Computed values

## AsBaMoO6 (P-31c)
PET-OMat-S (machine-learned potential) results
atomic volume: 15.1 Å3/atom

## ZrSnPt3Se10 (P3m1), +1.6% biaxial strain in the (0001) plane
r2SCAN+D3(BJ) results
atomic volume: 23.1 Å3/atom

## Cd2PSb3Sn2 (C2), under biaxial strain of -2.4% in the (001) plane
DFT-r2SCAN results
atomic volume: 31.5 Å3/atom

## AsSSc2 (R-3m)
DFT-PBEsol results
atomic volume: 18.4 Å3/atom